DFT results

Crystal & Space group & System & Theory & net magnetic moment of the simulation cell (spin only) [Bohr magnetons] & Maximum local spin moment [Bohr magnetons] \\
\hline
gallium aluminum oxide (GaAlO₃) & R3c & substitutional Ge impurity at the Al site, Ge doping level: 25% & LAK & 0.972 & 0.376 \\